MnCrTi3(PO4)6 (space group P1) by r²SCAN+U shifted to the HSE06 gap → theoretical onset–gap separation (E_onset − E_gap) 0.00 eV, photon energy at which the direct absorption coefficient reaches 10 μm⁻¹ 2.53 eV, direct absorption coefficient at 589 nm 7.9 per μm, ideal solar cell efficiency η (thickness L = 0.5 μm, direct absorption) 28.4 %
PtIn2 (space group C2/m) by DFT (r2SCAN) → colour parameter L* 81, color coordinate a* 2, b* (CIELAB color) 0.00, CIE 1976 a,b chroma 2